First-principles data

brucite (H2MgO2) was studied in PBE+D3(BJ), where its static dielectric constant equals 7.8. Experimentally, it has a static permittivity of 8.9 (brucite). Cd2Sn3O8 [C2/m] was studied in r2SCAN, where its electron effective mass equals 0.24 m_e. Within PBEsol, an isolated sheet of TaMo3S8 is found to have a mean distance to the nearest neighbour of 2.401 Å, a height between the outermost atoms of 3.096 Å, a lattice constant a of 6.396 Å, a mean distance from Mo to its 6 nearest neighbours of 2.399 Å and a mean distance from Ta to its 6 nearest neighbours of 2.428 Å. Within PBE, the (001) surface plane of ScLuO3 [C2/m] (t_film = 17.6 Å) is found to have a mean distance to the nearest neighbour of 2.108 Å, a distance between the film's outermost nuclei of 16.24 Å and a shortest distance between two atoms of 1.995 Å. An isolated sheet of SbGaSe2Te [R3m] (thickness 1 layer) was studied in PBE+D4 (remark: doubtful), where its electron affinity equals 4.35 eV. Within PBE+D3(BJ), an isolated sheet of 14H-cadmium(II) iodide [P3m1] (3 monolayers) is found to have a cleavage energy of 0.22 J/m2. Within PBEsol, Fe3PtPdNi [Amm2] is found to have a formation energy of -0.09 eV/atom. A neutral Te-on-Cu antisite in Na2Cu2TeO6 [C2/m] (33-atom cell) was studied in PBE0+D3(BJ)-ATM (remark: doubtful), where its calculated widest gap near the Fermi level equals 1.873 eV. CrZrN2 [P4/mmm] was studied in PBEsol, where its volume equals 10.5 Å³/atom. In3Al3Sb5P [Cm] was studied in PET-OMat-S+D3(BJ) (machine-learned potential), where its energy of mixing from InAlSb2 and InAlP2 in the R3m structure equals 7.318 meV/atom. PdNi [R-3m] was studied in PET-OMat-S (machine-learned potential), where its formation energy equals 0.05 eV/atom. Within PBE+D3, SnGeSiN4 [Pm] is found to have a calculated widest gap near the Fermi level of 1.479 eV and a calculated gap between filled and empty levels of 1.479 eV. Within PBE, an arsenic-on-selenium substitution (As_Se) in a sheet of vanadium(IV) selenide (VSe2) (As doping level: 7.14%) is found to have a density of states within about 0.4 eV of the Fermi level of 0.595 states/eV per atom, a spin polarisation near the Fermi level of 8.85 %, a net spin moment of the cell of 4.607 μB and a largest spin moment on one atom of 0.750 μB. Within WC, the (110) surface plane of B2 PdCu [Pm-3m] (t_film = 6.4 Å) (remark: doubtful) is found to have a density of states within about 0.2 eV of the Fermi level of 0.845 states/eV per atom. The (11-20) surface plane of Na2PtC2 [P-3m1] (t_film = 6.8 Å) was studied in PBE, where its surface energy equals 0.43 J/m2. A sheet of VSnS4 [P2/m] (1 layer) was studied in PBE+D3(BJ), where its mean distance to the nearest neighbour equals 2.419 Å, its height between the outermost atoms equals 2.897 Å, its lattice constant a equals 3.433 Å and its lattice constant b equals 6.222 Å. Within PET-MAD-S 1.6 (machine-learned potential), the (11-20) surface plane of Al4N3P [P3m1] (t_film = 8.2 Å) is found to have a surface energy of 1.17 J/m2. The (11-20) surface plane of delafossite EuCuO2 (t_film = 3.7 Å) was studied in PBE, where its surface energy equals 0.59 J/m2. Within rVV10, an iron-on-aluminum substitution (Fe_Al) (site 4 of 4) in Al4P3Sb [R3m] (1 of 16 replaced) is found to have a density of states within about 0.4 eV of the Fermi level of 0.168 states/eV per atom, a spin polarisation near the Fermi level of -31.55 %, a net spin moment of the cell of 4.076 μB and a largest spin moment on one atom of 3.015 μB. Within r2SCAN, the (110) surface of antifluorite Li2S [Fm-3m] (4.0 Å film) is found to have an ionization potential of 5.44 eV. Neutral selenium on the sulfur site (Se_S) in Pt3S2Se4 [C2/m] (27-atom supercell) was studied in LDA (remark: doubtful), where its density of states within about 0.4 eV of the Fermi level equals 0.243 states/eV per atom. An iron-on-cobalt substitution (Fe_Co) in YCo2B2 [I4/mmm] (1 of 10 replaced) was studied in PBEsol, where its lattice constant a equals 3.524 Å, its lattice constant c equals 9.238 Å, its mean distance from the doped site to its 4 nearest neighbours equals 1.967 Å and its change in volume per atom equals 0.452 %. The (110) surface plane of B2 AgY (t_film = 15.2 Å) was studied in PBEsol, where its density of states within about 0.2 eV of the Fermi level equals 0.815 states/eV per atom. An isolated sheet of MnFeSe2 [P-4m2] (2 monolayers) was studied in rev-vdW-DF2, where its work function equals 4.58 eV.